First-principles data

Calculations on the reaction Rh(C2H4)2(Cp)* → Rh(C2H4)2* + (Cp)* on Rh(211) precovered with 1.7 (Cp) per nm² (1.78 nm² cell) with harmonic transition-state theory on optB88-vdW//rev-vdW-DF2 (remark: the same calculation in rev-vdW-DF2 missed its lab check on clean surfaces' barriers; the layer rearranges into a higher form than its reference, and a lower one may exist; an adsorbate's ring lies on the surface, and has nearly left its metal; an adsorbed state may be short-lived; the saddle has no imaginary mode on a rigid slab; the search may have missed a lower arrangement of the layer; the saddle is mainly another motion than the bond's breaking; may be too fast, as any rise to the separated fragments isn't counted) yield a log₁₀ of the forward rate constant k_f (s⁻¹) at 200 °C of 11.4, a log₁₀ of the forward rate constant k_f (s⁻¹) at 300 °C of 11.7 and a log₁₀ of the forward rate constant k_f (s⁻¹) at 400 °C of 11.9.